Calculated properties

We ran DFT (PBEsol) on strontium zirconate (Imma, #74) and found that its calculated band-gap energy is 3.57 eV.
We ran HSE06@PBE on silica (P6222, #180) and found that its calculated band-gap energy is 7.45 eV. In experiments on SiO2 (phase not stated), the band gap is 9.0 eV (indirect).
We ran r2SCAN meta-GGA on B1 indium nitride and found that its calculated band-gap energy is 0.48 eV. Measurements on InN (P63mc) find a band gap of 0.7 eV (approximate).
We ran GW (G₀W₀@LDA) on calcium titanate (Pm-3m, #221) (at the lattice parameters of CaZrO3) and found that its calculated band-gap energy is 2.77 eV. When unstrained CaTiO3 (Pnma) is measured, the band gap is 3.4 eV (ceramic, approximate).